Computed values

Calculations on Cs2Ni3RhF12 in R-3m with r2SCAN+U yield a volume per atom of 15.3 Å3/atom.
With r2SCAN+rVV10, we obtain for rhombohedral Cl6 Hg1 Rb2 Zr1 in R-3, No. 148 a volume per atom of 32.0 Å3/atom.
Calculations on monoclinic C3 In3 Ti2 V4 in C2/c, No. 15 with r2SCAN yield a volume per atom of 13.8 Å3/atom.
With r2SCAN, we obtain for hexagonal Co1 Ni1 Y1 in P-6m2, No. 187 a volume per atom of 17.2 Å3/atom.